{"formula": "clean Co(0001)", "case": "C atom (bonded to 2 H and 2 C) of intact adsorbed EtCOOH, surface coverage 1.19 nm⁻²", "xc": "PBEsol ΔSCF on r2SCAN+rVV10 geometries", "remark": "its lab check passed, but had no case like this; the hole is probably overscreened in this small cell; a charge-transfer final state, so the main line may lie higher", "E_B(C 1s) (E_F = 0, calibrated to one experimental line) [eV]": 286.00}